We ran r2SCAN+rVV10 on boron nitride (BN) (space group P-6m2, #187) and found that its energy relative to the P63/mmc phase is -0.60 meV per atom.